## Rh₂PtO₄ [Fmmm]
DFT-r2SCAN results
density: 8.78 g/cm³
energy above competing phases: 233 meV/atom
cohesive energy: 4.58 eV/atom
states at Fermi level: 0.65 per eV per atom

## samarium oxychloride [P4/nmm]
r2SCAN+rVV10 results
bulk modulus: 92 GPa

## RhLi₄F₇ [F4̄3m]
DFT-r2SCAN results
volume: 12.0 Å³/atom

## AlAg₄Tm [Cmc2₁]
DFT-r2SCAN results
formation energy: -0.25 eV/atom

## AuS2I [P-1]
r2SCAN+D4 results
calculated band gap: 0.54 eV

## WNa₃O₄Cl [P4/nmm]
DFT-PBE results
net magnetic moment: 0.00 μB/atom

## lead metaborate [Pbcn]
r2SCAN, quasi-harmonic to first order results
mean linear thermal expansion at 300 K by r2SCAN: 16.5 10⁻⁶/K
mean Grüneisen parameter at 300 K by r2SCAN: 1.06
thermal pressure coefficient at 300 K by r2SCAN: 2.14 MPa/K
thermal expansion along a at 300 K by r2SCAN: -0.1 10⁻⁶/K
thermal expansion along b at 300 K by r2SCAN: -5.9 10⁻⁶/K
thermal expansion along c at 300 K by r2SCAN: 55.4 10⁻⁶/K

## La₂LiNaO₄ [I4̄m2]
DFT-r2SCAN results
calculated band gap: 3.56 eV